Computed values

Y-Al compound YAl, slab model of the (001) surface, about 11 Å thick, with In for the outermost Al by HSE06 → average DOS within approximately ±0.2 eV of the Fermi level 0.606 states/eV per atom
Sc-Pd-Ga-Al compound ScPd4Ga2Al (space group R-3m, No. 166), (10-10)-oriented surface, 3.8 Å film by GGA-PBEsol → average DOS within approximately ±0.2 eV of the Fermi level 0.525 states/eV per atom
lanthanum indium germanide (La2InGe) (space group Amm2, No. 38), (010)-oriented surface, 13.9 Å film by HSE06 → average DOS within approximately ±0.2 eV of the Fermi level 0.783 states/eV per atom
LaCoBN(100) slab (space group P4/nmm, No. 129), 12.9 Å film by GGA-PBEsol → average DOS within approximately ±0.2 eV of the Fermi level 0.300 states/eV per atom
Pt3In (space group I4/mmm), (100) surface, 6.1 Å film by GGA-PBEsol → average DOS within approximately ±0.2 eV of the Fermi level 0.883 states/eV per atom
Ca-Zn-Al compound CaZn2Al2 (space group P4/nmm, No. 129), (110)-oriented surface, 6.2 Å film by OFR2 (remark: doubtful) → average DOS within approximately ±0.2 eV of the Fermi level 0.527 states/eV per atom
TiTa2Mo (space group Immm), (010) surface, 9.2 Å film by r²SCAN+SOC → average DOS within approximately ±0.2 eV of the Fermi level 1.008 states/eV per atom
Ti-Fe-Ga compound Ti4Fe5Ga (space group P4/mmm, No. 123) by GGA-PBEsol → average DOS within approximately ±0.2 eV of the Fermi level 0.415 states/eV per atom
Mg2Rh (space group I4/mmm) by HSE06 → average DOS within approximately ±0.2 eV of the Fermi level 0.253 states/eV per atom, average Fermi velocity 9.510 10⁵ m/s
B2 LiTl(110) slab, 7.2 Å film by HISS → average DOS within approximately ±0.2 eV of the Fermi level 0.384 states/eV per atom
RhSb, (001) film, about 10 Å thick, with Bi for the outermost Sb by GGA-PBEsol → average DOS within approximately ±0.2 eV of the Fermi level 0.409 states/eV per atom
Nb-Pd compound NbPd, slab model of the (100) surface, about 9 Å thick (on the ordered crystal's own axes), with V for the outermost Nb by r²SCAN → average DOS within approximately ±0.2 eV of the Fermi level 0.832 states/eV per atom, spin polarisation near the Fermi level 20.79 %, largest on-site spin moment 2.455 μB